r2SCAN gives an O atom (bonded to 1 In, 2 Ga and 1 Zn; 2.52 Å from the defect) at an O vacancy holding one H (charge +1; as H on metal; the missing O was bonded to 1 In, 1 Ga and 2 Zn; nearest metals Zn at 1.7 Å, Zn at 1.8 Å, Ga at 2.1 Å, In at 3.0 Å and Zn at 3.2 Å) in amorphous InGaZnO4 (cooled at 3 K/ps) (remark: not checked against measurements; a learned potential made the glass; includes a lasting rearrangement of the glass; without the cell's charged background, about 0.2 eV higher per unit of positive charge; with the core hole its sign may differ) an initial-state O 1s binding-energy shift (relative to its element's mean in the defect-free film) of 0.27 eV and an initial-state O 1s binding-energy shift (relative to the same atom without the defect) of 0.14 eV.